formula & symmetry & system & functional & remark & result \\
\hline
Zn$_4$Te$_3$S & P-43m & -2.4% equibiaxial strain in (001), other strain components zero & DFT (PBE) & - & hole effective mass m$_h$* harmonically averaged over directions 0.224 m_0 \\
Ge2SiN4 & P21/m & +2.4% biaxial strain in the (001) plane & DFT-LDA & - & hole effective mass m$_h$* harmonically averaged over directions 1.240 m_0; average in-plane stress (tensile positive) 8.961 GPa \\
Al$_3$GaO$_6$ & R3 & +3% [0001] uniaxial strain, lateral dimensions fixed & PBE+D3(BJ) & - & hole effective mass m$_h$* harmonically averaged over directions 2.001 m_0 \\
SnO & - & sheet, on the lattice of PbO & GLLB-SC & doubtful & hole effective mass m$_h$* harmonically averaged over directions 1.837 m_0 \\
Al$_4$AsPSb$_2$ & Pm & - & PBE+D3 & - & hole effective mass m$_h$* harmonically averaged over directions 0.328 m_0; Hill-averaged shear modulus G$_H$ 36.59 GPa; aggregate Young's modulus Y (VRH) 91.87 GPa; isotropic Poisson ratio (VRH) 0.255; empirical-model Hv 5.525 GPa \\
Ta$_2$Y$_2$PbO$_9$ & I4/mmm & at 4 GPa & r2SCAN meta-GGA & - & hole effective mass m$_h$* harmonically averaged over directions 0.851 m_0 \\
PbTeO3 & P21/m & +2% uniaxial strain along [010], other dimensions held & DFT (PBEsol) & - & hole effective mass m$_h$* harmonically averaged over directions 1.236 m_0 \\
AlGa$_2$NP$_2$ & Imm2 & - & PW91 & - & hole effective mass m$_h$* harmonically averaged over directions 0.205 m_0 \\
Zr3TiO8 & Pmmm & - & DFT (PBEsol) & doubtful & hole effective mass m$_h$* harmonically averaged over directions 0.663 m_0 \\
AlGaInP$_3$ & Imm2 & under biaxial strain of +1% in the (001) plane & r2SCAN meta-GGA & - & hole effective mass m$_h$* harmonically averaged over directions 0.265 m_0 \\
La$_2$SSe$_2$ & P-6m2 & - & DFT (PBE) & - & hole effective mass m$_h$* harmonically averaged over directions 0.442 m_0 \\
NaCl-type NaH & - & - & AM05 & - & hole effective mass m$_h$* harmonically averaged over directions 1.417 m_0 \\
tetragonal K$_2$PbSnBr$_6$ & #123 & 1 GPa & DFT (PBE) & - & hole effective mass m$_h$* harmonically averaged over directions 0.084 m_0 \\
Ga$_4$TeSe$_3$ & P3m1 & - & PBE+D3 & - & hole effective mass m$_h$* harmonically averaged over directions 0.153 m_0 \\
TlO$_4$Cl & F-43m & - & DFT (PBE) & doubtful & hole effective mass m$_h$* harmonically averaged over directions 3.490 m_0 \\
In3Ga2P5 & I-4m2 & -1.2% uniaxial strain along [100] & DFT (PBE) & - & hole effective mass m$_h$* harmonically averaged over directions 0.143 m_0; energy difference ΔE with respect to the unstrained lattice 1.115 meV/atom; uniaxial stress (tension positive) -1.203 GPa \\